Simulation summary

* Sn2Ni3Sb (Cmcm): BEEF-vdW calculated band gap 0.0 eV
* AlCoIrHf (F-43m), (110) slab, 8.7 Å thick film: vdW-DF-cx (remark: doubtful: it includes the strain energy of another functional's geometry) surface energy 2.4 J/m²